β-Si₃N₄(0001) (NH₂: 6.0 nm⁻², NH: 6.0 nm⁻²), band of the symmetric N-H stretch of weakly hydrogen-bonded NH2 bonded to Si (one mode per cell) at the reacting site after the step N-H* + HfCp(NMe2)3 → N-Hf(C5H5)(NMe2)2* + HNMe2, 1.5 nm² cell by rev-vdW-DF2 (remark: the product may have lower forms) -> average length of the stretching bonds 1.021 Å
one Ru atom on free-standing monolayer 1H-WSe2 with O in place of one Se of the upper face by r²SCAN+rVV10 (remark: this method missed its lab check) -> relative energy of the permeation transition state (reference: isolated atom) -0.68 eV, ETS for penetration vs. bulk Ru 6.00 eV, relative energy of the pass-through transition state (zero: adatom on pristine sheet) 1.50 eV
clean TiN(100) slab, C atom (bonded to H, C and N; one of 2 alike) of intact adsorbed 1,3-dimethylimidazol-2-ylidene, coverage 0.86 per nm² by PBEsol ΔSCF on r²SCAN+rVV10 geometries (remark: its lab check passed, but had no case like this; the hole is probably overscreened in this small cell; a charge-transfer final state, so the main line may lie higher) -> C 1s BE (vs. EF, one-point calibration to experiment) 286.60 eV
vacuum-separated ZrO₂ (112) slab containing 8 cation planes and constructed from the tetragonal structure (space group P42/nmc), indexed on a 3.6 × 3.6 × 5.2 Å cell, 1×2 cell, bare by r²SCAN+rVV10 (remark: not checked against measurements; it may have no barrier to the lower form; only metastable; the k-mesh can miss a band edge) -> electron affinity (E_vac − bulk EC), higher-E_vac face 2.45 eV, electron affinity (EA) based on the bulk conduction band edge, on the side where the vacuum level is lower 2.13 eV
Ga-substituted wurtzite Al₀.₆₇Sc₀.₃₃N (8.33% cation-site substitution), (0001) film at +3% biaxial strain, one quasi-random Al28Sc16Ga4N48 cell, uniform polarization reversal through the layered hexagonal structure by DFT (r2SCAN) (remark: the same calculation in r2SCAN+rVV10 missed its lab check; real films switch at far lower fields) -> Ec (intrinsic, max. path slope, forward) 11.8 MV/cm, backward intrinsic coercive field (maximum-slope estimate from the switching path) 11.7 MV/cm
decomposition of surface-bound MoF₆ to surface-bound MoF₅ and F on Mo(110) with 10.7 coadsorbed H atoms per nm², 1.12 nm² cell by rev-vdW-DF2 (remark: this method missed its lab check on clean surfaces' barriers; the barrier may be too low, as DFT didn't follow the whole path; no saddle was found on the path; it binds differently on the clean surface; the clean surface's value is doubtful) -> difference in the proposed energy profile's maximum, precovered minus clean surface, with the gas phase as energy zero -0.22 eV
InGaZnO₄ (amorphous, low density, 4.75 g/cm³), O atom (neighbours Ga at 1.81 Å (which has 4 O), Zn at 1.92 Å (4 O), In at 2.12 Å (5 O); 3.58 Å from the defect) at an O vacancy holding one H (charge -1; as H on metal; the missing O was bonded to 2 In and 1 Ga; nearest metals Ga at 1.8 Å, In at 2.2 Å, Zn at 2.7 Å, Ga at 3.0 Å and In at 3.2 Å) by r²SCAN ΔSCF (remark: not checked against measurements; a learned potential made the glass; it may ionize in a larger cell; metals trap two of the electrons, and in HSE06 such forms are almost never as stable as charge +1; without the cell's charged background, about 0.2 eV higher per unit of positive charge) -> O 1s binding energy relative to the average for oxygen in the defect-free film -0.32 eV
gas-phase reaction Al(CH2CHCH2)I2 → AlHI2 + CH2CCH2 by CCSD(T)//PBE0-D3(BJ) (remark: the same calculation in ωB97M-V missed its lab check on main-group barriers) -> one-step enthalpy of activation, 298 K 188.3 kJ/mol